We ran r2SCAN on CsSrSF (space group P4/nmm, No. 129) and found that its net magnetization is 0.0 μ_B/atom.
We ran r2SCAN+rVV10 on K3Au(N3)2 (space group P-3m1) and found that its crystal density is 2.90 g cm⁻³, its E$_{hull}$ (compound itself excluded from the hull) is 78 meV atom⁻¹ and its cohesive energy E$_c$ is 3.72 eV atom⁻¹.
We ran r2SCAN+U on Li$_3$Cu$_3$Mn$_2$O$_{10}$ (space group C2/m, No. 12) and found that its net magnetization is 0.0 μ_B/atom.
When Ru$_4$Pt$_4$Sb (space group Cmmm, No. 65) (compare: mixture) is calculated with PBEsol, the GGA-PBEsol atomic volume is 15.66 Å^3/atom and the E$_{form}$ at the PBEsol level is -0.072 eV atom⁻¹.
When TlSe-type InGaTe2 (space group I4/mcm) is calculated with rev-vdW-DF2, the enthalpy of formation is -0.3 eV atom⁻¹.
We ran r2SCAN+U on Mg$_2$MnO$_3$ (space group P2/c, No. 13) and found that its max. atomic moment is 4.23 Bohr magnetons, its spontaneous magnetization is 0.00 T and its min(E$_{non}$-FM) − E$_{FM}$ is -49.6 meV per magnetic atom.
We ran r2SCAN on Ca3Fe2O5Cl2 (space group I4/mmm) and found that its crystal density is 3.69 g cm⁻³, its E$_{hull}$ (compound itself excluded from the hull) is 14 meV atom⁻¹ and its cohesive energy E$_c$ is 5.19 eV atom⁻¹.
We ran r2SCAN on Ba2V3F12 (space group R3) and found that its net magnetization is 0.2 μ_B/atom.